First-principles data

Task: estimate the r2SCAN+rVV10 result for a free-standing (101) film of 8 cation layers cut from polar orthorhombic (Pca21) ZrO2 (polar axis c, with 1 × (O replaced by N on the positive face and O replaced by F on the negative face) per 37 Å² cell) (remark: not checked against measurements; the bare film is only metastable).
Answer: energy change from the bare film (per pair of charges put on the faces, taking up HF and NH3 and giving off H2O, negative if favorable) -0.338 eV and shift in bulk-based ionization potential from the bare-slab value (averaged over both surfaces) 0.16 eV

Q: What does r2SCAN on r2SCAN+rVV10 geometries give for a Pca2_1 HfO2 (011) slab in vacuum (8 cation layers) (polar along c, added F⁻/H⁺ ion pairs at 1 per 37 Å² cell, anion on the positive face and cation on the negative) (remark: not checked against measurements; the bare film is only metastable)?
A: The E_ads per charge pair put on the faces of the bare film by taking up HF (negative if favourable) is -3.595 eV.